Zr2MoO6 (P-1)
functional: r2SCAN+U
theoretical E_g^dir: 1.52 eV
theoretical band gap including spin-orbit coupling: 1.50 eV

CaAl2O4 (P21)
functional: HSEsol
theoretical E_g^dir: 6.09 eV
ρ_calc: 2.99 g/cm3
decomposition energy (negative if stable): 45 meV per atom
experiment: CaAl2O4 (monoclinic, P21/c): density = 2.98 g/cm³ (298 K)

(C4H4N2)(C2I2) (P-1)
functional: HSE
theoretical E_g^dir: 3.51 eV

MgZnTeSe (P3m1)
functional: HSE
theoretical E_g^dir: 2.54 eV

SnP2S6 (R3)
functional: HSE
theoretical E_g^dir: 2.37 eV

KNdCdTe3 (Cmcm)
functional: HSE
remark: 4f levels left out
theoretical E_g^dir: 2.20 eV

AgHg2GaS4 (I-42m)
functional: HSE
theoretical E_g^dir: 1.17 eV

barylite-1O (BaBe2Si2O7)
functional: HSE
theoretical E_g^dir: 7.98 eV
theoretical band gap including spin-orbit coupling: 7.64 eV